Compound; System; Functional; Remark; QTAIM charge of the reacting Zr atom in the transition state [e]; QTAIM charge of the reacting O atom in the transition state [e]
pristine (-111) facet of monoclinic-phase ZrO2; etch step Br2(g) → Br (on 1 O) + Br (on 1 Zr) (Br2 breaking its Br-Br bond), A_cell = 1.33 nm²; r2SCAN+rVV10; charges from the smooth valence density; 2.65; -1.01